DFT results

Task: estimate the B2GP-PLYP-D3(BJ)//ωB97X-D3(BJ) result for the gas-phase dissociative ionization e⁻ + BMeBr → BMe + Br⁺ + 2 e⁻ (remark: not checked against measurements).
Answer: thermochemical threshold energy at 0 K 15.02 eV

Task: estimate the HSE06 result for a near-interface Ge dangling bond with three Ge back-bonds at GeO2/Ge(001) (0.9 Å into the Ge from interface 1, total charge +1, reaction: Ge-H + H in a bond of the channel → bare Ge + H2) (remark: one path at one site in one model; an end point may not be fully relaxed; the path dips below its end; the reactants have a lower arrangement; not checked against measurements).
Answer: reaction energy (final less initial state) 0.17 eV

Q: What does PBEsol give for Ag2/Mo(110) (putative global minimum, unreacted with the surface) (remark: the same calculation in r2SCAN+rVV10 missed its lab check)?
A: The binding energy per atom against isolated adatoms (positive if bound) is 0.07 eV, the energy to detach one atom as an isolated adatom is 0.13 eV, the energy per atom relative to the bulk metal is -0.02 eV and the binding energy per atom against free atoms (positive if bound) is 3.11 eV.

Task: estimate the harmonic transition-state theory on optB88-vdW//rev-vdW-DF2 result for the reaction Al(Me-amd)(CH3)2* → Al(Me-amd)(CH3)* + CH3* on Co(0001) (Me-amd: N,N'-dimethylacetamidinate) (remark: the same calculation in rev-vdW-DF2 missed its lab check on barriers; an earlier saddle may be higher; only an estimate, as no saddle converged).
Answer: log10 of the forward rate constant in s⁻¹ (200 °C) 6.7, log10 of the forward rate constant in s⁻¹ (300 °C) 7.6, log10 of the forward rate constant in s⁻¹ (400 °C) 8.3, log10 of the backward rate constant in s⁻¹ (300 °C, per site at unit coverages) 3.8 and log10 of the reaction probability per collision from the gas (300 °C) 0.0

Task: estimate the rev-vdW-DF2//r2SCAN+rVV10 result for the reaction Ge (adatom) + Si (top layer) → Ge (top layer) + Si (adatom) (an adatom's exchange into the top layer) on clean silicon (001) 2×1 surface under an equibiaxial in-plane strain of +3.0% (surface cell area 2.51 nm²) (remark: not checked against measurements; a bare dimer is flat rather than buckled in some state; its electronic state is in doubt; on this stretched face a flat dimer may be lower).
Answer: activation barrier (from the start of the path) 1.29 eV, reverse barrier 0.51 eV and overall barrier (largest rise from any state to a later one) 1.47 eV

Task: estimate the r2SCAN+rVV10 result for a free-standing TiO2(101) thin film (rutile, P42/mnm, 6 cation layers) (in-plane cell optimized, areas taken as A0 (as cut), no surface passivation) (remark: not checked against measurements).
Answer: mean bond length of O bound to 2 cations (at the surface) 1.84 Å, mean Bader charge of O bound to 2 cations (at the surface) -1.10 e, mean bond length of O bound to 3 cations (at the surface) 2.01 Å and mean Bader charge of O bound to 3 cations (at the surface) -1.21 e

Task: estimate the HSE06 on r2SCAN+rVV10 geometries result for an unsupported 8-cation-layer Hf0.5Zr0.5O2 (001) slab cleaved from the tetragonal P42/nmc phase (indexed with a = 3.6 Å, b = 3.6 Å, c = 5.2 Å, Hf and Zr on alternating planes, each surface with 2 × (2 F in place of one O) per 26 Å²) (remark: not checked against measurements; the film left that phase as it relaxed, and what it became depends on the search; the k-mesh can miss a band edge).
Answer: ionisation energy (mean of both faces) 9.43 eV, electron affinity (mean of both faces) 3.58 eV and theoretical band gap (counting any surface states) 5.8 eV

Task: estimate the r2SCAN ΔSCF on r2SCAN+rVV10 geometries result for a surface O atom (bonded to Hf, and to Hf of the adsorbate; accepting an H bond from O; level with the adsorbate-free surface's top heavy atom) beside the adsorbed product of the step O-H* + Hf(NEtMe)4 → O-Hf(NEtMe)3* + HNEtMe on hydroxylated m-HfO2(-111) slab with 2.3 singly coordinated and 2.3 bridge-bonded OH groups per nm² of surface (adsorption density 0.76 nm⁻²) (remark: its lab check passed, but had no case like this; the product may have lower forms).
Answer: core-level O 1s binding energy (from the vacuum level of the adsorbate-free surface, calibrated to one measured line) 534.95 eV, core-level O 1s binding-energy shift (relative to the substrate's own line) -0.25 eV, initial-state part of the O 1s shift (relative to the substrate's own line) -0.26 eV and final-state (screening) part of the O 1s shift (relative to the substrate's own line) 0.01 eV

Q: What does r2SCAN+rVV10 give for the reaction [C2H3O2]* + HfCp2Me2 → Me* + [C2H3O2]Hf(C5H5)2Me (HfCp2Me2 = bis(cyclopentadienyl)dimethylhafnium) at a full inhibitor layer of acetic acid (bound by AcOH + OH* → C2H3O2* + H2O; 3.4 per nm²), less one molecule per cell, on amorphous SiO2 with 4.1 OH per nm² (1.45 nm² cell) (remark: not checked against measurements; from a constrained structure, not a true saddle; one patch of a glass that a learned potential made; the slab has a lower form; the true top may be higher)?
A: The transition-state energy (relative to the separated reactants) is 1.00 eV and the activation barrier (from the adsorbed state) is 1.77 eV.

Task: estimate the r2SCAN+rVV10 result for a surface In atom (bonded to 3 O, and to C of the adsorbate; 0.6 Å below the adsorbate-free surface's top heavy atom) beside reacted InEt3 (split into C4H10In (on O) and C2H5 (on In)) on bare amorphous InGaZnO4 (coverage 0.86 per nm²) (remark: one small patch, and a learned potential made the glass; other products may be lower).
Answer: shortest bond length In-O 2.08 Å, longest bond length In-O 2.12 Å and bond length In-C (to the adsorbate) 2.18 Å

Q: What does scalar-relativistic r2SCAN give for an isolated neutral P–Zr atom pair (most stable electronic state found)?
A: The highest occupied orbital energy (0.2 Å apart) is -2.71 eV, the highest occupied orbital energy (0.25 Å apart) is -2.68 eV, the highest occupied orbital energy (0.3 Å apart) is -2.61 eV, the highest occupied orbital energy (0.35 Å apart) is -2.61 eV, the highest occupied orbital energy (0.4 Å apart) is -2.67 eV and the highest occupied orbital energy (0.45 Å apart) is -3.98 eV.

Task: estimate the r2SCAN on r2SCAN+rVV10 geometries result for a Pca2_1 HfO2 (001) slab in vacuum (6 cation layers) (polar axis c, 1×2 cell, with 2 × (OH⁻ added on the positive face and H⁺ added on the negative face), doped with 1 Ta for Hf and 1 N for O per 52 Å² cell, dopants in the middle layers) (remark: not checked against measurements; sensitive to the arrangement of H; its sign can depend on which middle layer the dopants took).
Answer: change on doping in the vacuum-level step (polarization's positive face minus polarization's negative face) -0.12 eV

Q: What does DD-PBE0 give for a substitutional nitrogen impurity (N_O) in an amorphous oxide of Ga and Zn in the atomic ratio 1:5 (4-fold O site, pre-defect Zn–O distances 1.89/1.94/1.96/2.19 Å) (remark: a learned potential made the glass; not checked against measurements, and a related check on crystals missed; one site in one model)?
A: The reaction energy of filling the O vacancy (negative if favourable) (from ½N2, charge 0 when empty and -1 when filled, Fermi level at the conduction band minimum) is 0.18 eV and the reaction energy of filling the O vacancy (negative if favourable) (from ½N2, charge +2 when empty and -1 when filled, Fermi level at the conduction band minimum) is -1.44 eV.

Task: estimate the one-shot HSE06 on r2SCAN+rVV10 orbitals and geometries result for a Pca2_1 ZrO2 (001) slab in vacuum (6 cation layers) (polar axis along c, under +3% biaxial strain, 1 OH⁻ adsorbed on the positive surface and 1 H⁺ on the negative surface per 28 Å² cell) (remark: not checked against measurements; includes the effect of the field from its faces' net charge; rough, as the bare film leaves this phase).
Answer: energy change from the bare film (per pair of charges put on the faces, taking up H2O, negative if favorable) 0.006 eV

Task: estimate the HSE06 result for the point defect Si_Ga in ordered Ga0.125Al0.875N (Cm) (ordered alloy).
Answer: distance from the Si atom to its nearest neighbour, N (charge +1) 1.78 Å and displacement of the Si atom from the lattice site (charge +1) 0.00 Å

Task: estimate the ωB97X-D3(BJ) result for gaseous RhF2(OH) (name: difluoro(hydroxo)rhodium).
Answer: Hirshfeld charge on the Rh atom 0.68 e, Hirshfeld charge on each F atom -0.28 e, Hirshfeld charge on the hydroxo ligand -0.11 e, Hirshfeld spin population on the Rh atom 1.48, Hirshfeld spin population on each F atom 0.18 and Hirshfeld spin population on the hydroxo ligand 0.17

Task: estimate the HSE06 (partly with r2SCAN force constants) + T-matrix and Boltzmann transport result for the point defect C_O in alpha-Al2O3 (R-3c) (charge state +4, off-site C (interstitial–vacancy-like), free-carrier scattering neglected, directionally averaged) (remark: the same calculation in r2SCAN missed its lab check on dopants that give free carriers; the defect's scattering is probably a little low).
Answer: lattice thermal conductivity at 300 K (1e17 defects/cm³) 37.3 W/(m K), lattice thermal conductivity at 300 K (1e18 defects/cm³) 37.1 W/(m K), lattice thermal conductivity at 300 K (1e19 defects/cm³) 34.9 W/(m K), lattice thermal conductivity at 300 K (1e20 defects/cm³) 24.4 W/(m K) and lattice thermal conductivity at 300 K (1e21 defects/cm³) 11.5 W/(m K)

Task: estimate the rev-vdW-DF2 result for Ru(10-15) slab with an Al(CH3) adsorbate layer (1.35 nm² surface supercell) (remark: not checked against measurements; at best metastable in rev-vdW-DF2).
Answer: mean formation energy per adsorbate (7.4 per nm², against Al(s), CH4(g) and H2(g)) -1.36 eV and mean formation energy per adsorbate (10.3 per nm², against Al(s), CH4(g) and H2(g)) -1.07 eV

Q: What does PBEsol + non-self-consistent spin-orbit coupling on rescaled r2SCAN geometries give for a free-standing 0.47 nm diameter [111] nanowire of Au (Fm-3m) (periodic cell of 7 atoms, current parallel to the wire, at 300 K) (remark: not checked against measurements)?
A: The ballistic conductance (Fermi level shifted by -0.2 eV) is 1.77 G₀, the ballistic conductance (Fermi level shifted by -0.1 eV) is 1.41 G₀, the ballistic conductance (Fermi level shifted by +0.1 eV) is 0.999 G₀ and the ballistic conductance (Fermi level shifted by +0.2 eV) is 0.988 G₀.

Q: What does scalar-relativistic r2SCAN give for an isolated neutral Na–Bi atom pair (for the lowest state found, signed by the polarity of the bismuth end)?
A: The dipole moment (2 Å apart) is -5.15 D, the dipole moment (2.2 Å apart) is -4.67 D, the dipole moment (2.4 Å apart) is -5.29 D and the dipole moment (2.6 Å apart) is -5.76 D.

Q: What does ωB97M-V/C-PCM//B3LYP-D4 give for the aqueous oxidation of the Si-Si bond of SiH2(OH)-SiH2CH3 (a cluster model of carbon-doped silicon) by HO2⁻ (3 additional explicit water molecules, 1 M etchant, stepwise oxidation) (remark: this method missed its lab check)?
A: The Gibbs energy barrier at 25 °C (largest rise from the reactants or any minimum reached first) is 33.1 kJ/mol and the log10 of the Eyring rate per bond in s⁻¹ (25 °C, 1 mol/L of etchant) is 7.0.

Q: What does r²SCAN give for monoclinic ZrO2 (P21/c) alloyed with Ti at 12.5% of the metal sites (Zr28Ti4O64 SQS supercell, one configuration, matched to the polar phase's (111) plane at +2% biaxial strain, own lowest-energy orientation) (remark: not checked against measurements)?
A: The mean static permittivity (at fixed strain) is 25.2, the static permittivity normal to the film (at fixed strain, with its long axis at about 55° to the film's normal, its twofold axis at about 55° to the film's normal and the normal within its obtuse angle) is 26.9, the mean optical permittivity is 5.23, the lowest principal static permittivity (at fixed strain) is 19.0, the middle principal static permittivity (at fixed strain) is 27.6 and the highest principal static permittivity (at fixed strain) is 29.1.

Task: estimate the HSE06 (partly with r2SCAN force constants) + T-matrix and Boltzmann transport result for interstitial Mg in β-Si3N4 (P63/m) (charge +2, no free-carrier scattering, 1e20 defects/cm³) (remark: the same calculation in r2SCAN missed its lab check on dopants that give free carriers; the defect's scattering is probably a little low; this method makes the pure crystal's conductivity far too high; rough, as an atom is too loosely held to be harmonic).
Answer: mean phonon-defect scattering rate from the force-constant change alone (2 THz) 0.48 ns⁻¹, mean phonon-defect scattering rate from the force-constant change alone (3 THz) 5.7 ns⁻¹, mean phonon-defect scattering rate from the force-constant change alone (4 THz) 5.5 ns⁻¹, mean phonon-defect scattering rate from the force-constant change alone (6 THz) 14 ns⁻¹, mean phonon-defect scattering rate from the force-constant change alone (8 THz) 37 ns⁻¹ and mean phonon-defect scattering rate from the force-constant change alone (12 THz) 51 ns⁻¹

Task: estimate the PBEsol result for the point defect O_i in cubic GaAs (q = -2).
Answer: on-site force constant of O (in any direction) 8.9 eV/Å²